{"formula": "C-type Y2O3", "case": "zirconium–hydrogen complex (Zr_Y–H_i), charge 0, on the Y site with 6 O at 2.28 Å", "xc": "r²SCAN", "Bader charge of Y (one atom 3.4 Å from the defect's centre) [e]": 2.20, "Bader charge of O (one atom 3.6 Å from the defect's centre) [e]": -1.44, "Bader charge of O (one atom 3.8 Å from the defect's centre) [e]": -1.45, "Bader charge of O (one atom 4.1 Å from the defect's centre) [e]": -1.45, "Bader charge of O (one atom 4.2 Å from the defect's centre) [e]": -1.45, "Bader charge of Y (one atom 4.4 Å from the defect's centre) [e]": 2.20}
{"formula": "TaC", "sg": "Fm-3m", "case": "Y on Ta's site", "xc": "r²SCAN", "Bader charge of Y [e]": 1.73, "magnetic moment of Y [μB]": 0, "shortest Y-C distance [Å]": 2.33}
{"formula": "α-cristobalite SiO2(101) with 4.9 Q³ silanols/nm²", "case": "Y atom (in C12H14O3Y; bonded to 9 C, and to 2 O of the surface) of the adsorbed product of the step O-Y(MeCp)2* + O3 → O-Y(MeCp)(MeCpO3)* (earlier: Y(MeCp)3 binds at O-H and loses MeCp as MeCpH), coverage 0.61 per nm²", "xc": "r²SCAN on r²SCAN+rVV10 geometries", "remark": "the product may have lower forms", "Bader charge of Y (ground state) [e]": 2.04, "Bader charge of Y (with the core hole, counting its charge) [e]": 2.15, "adsorbate's gain of Bader electrons with the core hole (which overstates the charge transfer)": 0.18}
{"formula": "Y atom inserted into amorphous La2O3", "case": "charge +3, mean over cells", "xc": "r²SCAN", "remark": "a learned potential made the glass; a saddle is unconfirmed", "Bader charge of Y (at the transition state of migration) [e]": 2.10, "net spin moment (at the transition state of migration) [μB]": 0.0, "distance from Y to its nearest atom (at the transition state of migration) [Å]": 2.10, "strain energy of the glass (at the transition state of migration) [eV]": 6.94}
{"formula": "TaN", "sg": "#189", "case": "yttrium diffusion via vacancies, on Ta's site, paired with a vacancy of Ta", "xc": "r²SCAN", "Bader charge of Y (in the lowest state) [e]": 1.76, "magnetic moment of Y (in the lowest state) [μB]": 0, "relaxation volume (in the lowest state) [Å³]": 3.3, "shortest Y-N distance (in the lowest state) [Å]": 2.27, "shortest Y-Ta distance (in the lowest state) [Å]": 2.93}